the reaction HCOOH* → HCOO* + H* on Ru(0001) precovered with 5.9 O per nm² (1.02 nm² cell) was studied in harmonic transition-state theory on optB88-vdW//rev-vdW-DF2 (remark: the same calculation in rev-vdW-DF2 missed its lab check on clean surfaces' barriers), where its log10 of the forward rate constant in s⁻¹ at 200 °C equals 8.8, its log10 of the forward rate constant in s⁻¹ at 300 °C equals 9.6, its log10 of the forward rate constant in s⁻¹ at 400 °C equals 10.1 and its log10(k_rev/s⁻¹) at 300 °C, per site at unit coverages equals 5.8. Within r²SCAN, an In atom (bonded to 6 O; 3.48 Å from the defect) at an O vacancy holding one H (charge +1; as H on metal; the missing O was bonded to 1 In and 2 Zn; nearest metals Zn at 1.9 Å, In at 1.9 Å, Zn at 2.4 Å, In at 3.4 Å and In at 3.5 Å) in amorphous In-Zn-O with In:Zn = 2:1 (remark: such values missed their lab check, which had only other elements; a learned potential made the glass) is found to have a ¹¹⁵In C_Q of -137 MHz and a quadrupolar asymmetry of 0.03.